Formula	Space group	Case	Method	Theoretical band gap Eg [eV]
Lu2Bi2AsCl	P3m1	at 2 GPa	PBE+D3(BJ)	0.00